Within r2SCAN, Mn diffusing by the vacancy mechanism in Nb₂N (diniobium nitride) (P-31m, no. 162) (substituting for Nb, as a complex with a vacant Nb site) (remark: this method missed its lab check) is found to have an extrinsic diffusion activation energy (fixed vacancy concentration) of 2.84 eV.

Within optB86b-vdW on r2SCAN geometries, Mn migration by the vacancy mechanism in Ru2Al3 (I4/mmm) (on Al's site, paired with a vacancy of Al) (remark: the same calculation in r2SCAN missed its lab check; an upper bound) is found to have an extrinsic diffusion activation energy (fixed vacancy concentration) of 0.80 eV.

Within optB86b-vdW on r2SCAN geometries, Re diffusing by the vacancy mechanism in RhAl (rhodium aluminide) (Pm-3m, no. 221) (substituting for Al, as a complex with a vacant Al site) (remark: the same calculation in r2SCAN missed its lab check) is found to have an extrinsic diffusion activation energy (fixed vacancy concentration) of 3.16 eV.

Ir diffusing by the vacancy mechanism in NbN (niobium nitride) (P-6m2, no. 187) (substituting for N, as a complex with a vacant N site) was studied in RPBE on r2SCAN geometries (remark: the same calculation in r2SCAN missed its lab check), where its extrinsic diffusion activation energy (fixed vacancy concentration) equals 2.06 eV.

Ru migration by the vacancy mechanism in HfC (Fm-3m) (on Hf's site, paired with a vacancy of Hf) was studied in PBEsol on r2SCAN geometries (remark: the same calculation in r2SCAN missed its lab check; a lower path may be missing), where its extrinsic diffusion activation energy (fixed vacancy concentration) equals 3.19 eV.

Be diffusing by the vacancy mechanism in NiSi₂ (nickel disilicide) (Fm-3m, no. 225) (substituting for Si, as a complex with a vacant Si site) was studied in r2SCAN (remark: this method missed its lab check; an upper bound), where its extrinsic diffusion activation energy (fixed vacancy concentration) equals 1.68 eV.

Ru migration by the vacancy mechanism in RhSi (Pnma) (on Rh's site, paired with a vacancy of Rh, axes b < a < c) was studied in PBEsol on r2SCAN geometries (remark: the same calculation in r2SCAN missed its lab check), where its extrinsic diffusion activation energy (fixed vacancy concentration) equals 2.85 eV.

Within RPBE on r2SCAN geometries, Sn diffusing by the vacancy mechanism in RuSi (ruthenium monosilicide) (Pm-3m, no. 221) (substituting for Si, as a complex with a vacant Si site) (remark: the same calculation in r2SCAN missed its lab check) is found to have an extrinsic diffusion activation energy (fixed vacancy concentration) of 1.99 eV.

Re diffusing by the vacancy mechanism in V₂N (divanadium nitride) (P-31m, no. 162) (V-site substitutional–vacancy pair, vacancy also on the V site) was studied in RPBE on r2SCAN geometries (remark: the same calculation in r2SCAN missed its lab check), where its extrinsic diffusion activation energy (fixed vacancy concentration) equals 2.87 eV.

Mg diffusing by the vacancy mechanism in NbC (niobium carbide) (Fm-3m, no. 225) (substituting for Nb, as a complex with a vacant Nb site) was studied in r2SCAN (remark: this method missed its lab check), where its extrinsic diffusion activation energy (fixed vacancy concentration) equals 5.04 eV.

Within PBEsol on r2SCAN geometries, Y diffusing by the vacancy mechanism in ZrC (zirconium carbide) (Fm-3m, no. 225) (substituting for Zr, as a complex with a vacant Zr site) (remark: the same calculation in r2SCAN missed its lab check; a lower path may be missing) is found to have an extrinsic diffusion activation energy (fixed vacancy concentration) of 4.31 eV.

Ge diffusing by the vacancy mechanism in MoC (molybdenum monocarbide) (P-6m2, no. 187) (substituting for Mo, as a complex with a vacant Mo site) was studied in PBEsol on r2SCAN geometries (remark: the same calculation in r2SCAN missed its lab check), where its extrinsic diffusion activation energy (fixed vacancy concentration) equals 2.38 eV.

Within optB86b-vdW on r2SCAN geometries, Y diffusing by the vacancy mechanism in Mo₂C (dimolybdenum carbide) (Pbcn, no. 60) (replacing molybdenum, paired with a molybdenum vacancy, with a < c < b) (remark: the same calculation in r2SCAN missed its lab check) is found to have an extrinsic diffusion activation energy (fixed vacancy concentration) of 2.37 eV.

Re diffusing by the vacancy mechanism in TiB₂ (titanium diboride) (P6/mmm, no. 191) (substituting for Ti, as a complex with a vacant Ti site) was studied in r2SCAN (remark: this method missed its lab check; may not be converged with the cell's size), where its extrinsic diffusion activation energy (fixed vacancy concentration) equals 6.20 eV.

Na migration by the vacancy mechanism in IrAl (Pm-3m) (on Al's site, paired with a vacancy of Al) was studied in r2SCAN (remark: this method missed its lab check; the ideal crystal is unstable in this method; may not be converged with the cell's size; an upper bound), where its extrinsic diffusion activation energy (fixed vacancy concentration) equals 2.85 eV.

Mn diffusing by the vacancy mechanism in Ni₂Si (dinickel silicide) (Pnma, no. 62) (Ni-substitutional, in a pair with V_Ni, axes chosen so that c > a > b) was studied in optB86b-vdW on r2SCAN geometries (remark: the same calculation in r2SCAN missed its lab check), where its extrinsic diffusion activation energy (fixed vacancy concentration) equals 1.21 eV.

Rh migration by the vacancy mechanism in ZrN (Fm-3m) (on Zr's site, paired with a vacancy of Zr) was studied in RPBE on r2SCAN geometries (remark: the same calculation in r2SCAN missed its lab check), where its extrinsic diffusion activation energy (fixed vacancy concentration) equals 2.38 eV.

Within PBEsol on r2SCAN geometries, Sb diffusing by the vacancy mechanism in HfN (hafnium nitride) (Fm-3m, no. 225) (substituting for Hf, as a complex with a vacant Hf site) (remark: the same calculation in r2SCAN missed its lab check) is found to have an extrinsic diffusion activation energy (fixed vacancy concentration) of 4.55 eV.

Ge diffusing by the vacancy mechanism in IrSi (iridium monosilicide) (Pnma, no. 62) (Si-substitutional, in a pair with V_Si, axes chosen so that c > a > b) was studied in optB86b-vdW on r2SCAN geometries (remark: the same calculation in r2SCAN missed its lab check), where its extrinsic diffusion activation energy (fixed vacancy concentration) equals 1.20 eV.

Sb diffusing by the vacancy mechanism in TaC (tantalum carbide) (Fm-3m, no. 225) (substituting for Ta, as a complex with a vacant Ta site) was studied in r2SCAN (remark: this method missed its lab check), where its extrinsic diffusion activation energy (fixed vacancy concentration) equals 5.04 eV.

Within PBEsol on r2SCAN geometries, Fe diffusing by the vacancy mechanism in RuTi (Pm-3m, no. 221) (substituting for Ru, as a complex with a vacant Ru site) (remark: the same calculation in r2SCAN missed its lab check; an upper bound) is found to have an extrinsic diffusion activation energy (fixed vacancy concentration) of 4.14 eV.

Within optB86b-vdW on r2SCAN geometries, Cr diffusing by the vacancy mechanism in V₂AlC (vanadium aluminum carbide) (P6₃/mmc, no. 194) (substituting for Al, as a complex with a vacant Al site) (remark: the same calculation in r2SCAN missed its lab check) is found to have an extrinsic diffusion activation energy (fixed vacancy concentration) of 1.05 eV.